Simulation summary

Within r2SCAN+rVV10, the reaction NH2(g) + H* → NH3(g) (abstraction by a radical) at a surface N atom on H-covered AlN(000-1) (H on three top atoms in four, 1.00 nm² cell) (remark: charges from the smooth valence density) is found to have a Bader charge Q_B (reacting H, TS) of 0.42 e.

Within DFT-r2SCAN, α-Ga2O3 (R-3c) with Si on 6.25% of the Ga sites (2.6×10²¹ cm⁻³) (periodic array of neutral dopants, at the undoped r2SCAN lattice, no spin-orbit coupling) (remark: the same calculation in HSE06 missed its lab check) is found to have a computed band-gap change ΔE_g for jellium electron doping of the pure host to the same carrier concentration of -0.038 eV, an optical mass m_opt with the donors replaced by host atoms and jellium at the same free-electron count of 0.536 mₑ and an unscreened plasma energy ħω_p of the undoped host at the same electron density in jellium of 2.58 eV.

An ordered monolayer of the carboxylic acid C12H24O2 (R-COOH → RCOO* + ½ H2, R = undecyl) on bare Al(111) substrate (areal density 3.63 nm⁻², 1-molecule supercell) was studied in rev-vdW-DF2 (remark: not checked against measurements; a thicker slab binds a little more weakly), where its monolayer formation energy per molecule from the uncoated substrate and the vapor (negative values favorable) equals -2.60 eV and its areal reaction energy ΔE/A (uncoated surface and gas as reference, ΔE < 0 favorable) equals -9.5 eV/nm².

An O atom (bonded to 2 Ge at 1.74 to 1.78 Å with an angle of 140°; 3.7 Å from the defect's centre; 1.8 Å into the amorphous GeO2 from the interface) at a Ge dangling bond (backed by three Ge) (charge 0; spin moment 1 μB; 0.8 Å into the Ge from the interface) in a stack of GeO₂/Ge(001) interface was studied in DFT-HSE06 (remark: one small model of the interface), where its q_IAO(O) in the ground state equals -0.81 e.